Calculated properties

Formula & System & Functional & Remark & Mean length of the bonds involved in the stretch [Å] \\
\hline
α-cristobalite SiO2(101) with 4.9 single silanols per nm² & band of the O-C stretch of CH3 bonded to O (mixed with the Hf-O stretch of O bonded to C and Hf; the higher in wavenumber of 2 such; one mode per cell) at the reacting site after the step O-Hf(OMe)3* + H2S → O-Hf(OMe)2(SH)* + MeOH (earlier: Hf(OMe)4 monomer binds at O-H and loses OMe as MeOH), 1.6 nm² cell & rev-vdW-DF2 & the product may have lower forms & 1.403 \\